Simulation summary

Task: estimate the rev-vdW-DF2 result for the band of the O-H stretch of hydrogen-bonded OH bonded to Si (one mode per cell) at the reacting site after the step O-SiMe3* + InMe3 → O-InMe2* + SiMe4 (earlier: SiMe3(NMe2) binds at O-H and loses NMe2 as HNMe2) on (101)-oriented alpha-cristobalite SiO2 with 4.9 Q3 Si-OH surface sites per nm² (supercell cross-section 1.6 nm²) (remark: the product may have lower forms).
Answer: mean length of the bonds involved in the stretch 0.994 angstrom